| Compound | Functional | Remark | Em of the substitutional Te–Rh vacancy pair [eV] |
|---|---|---|---|
| tellurium volume diffusion in crystalline fcc rhodium | DFT (r2SCAN) | this method missed its lab check | 1.90 |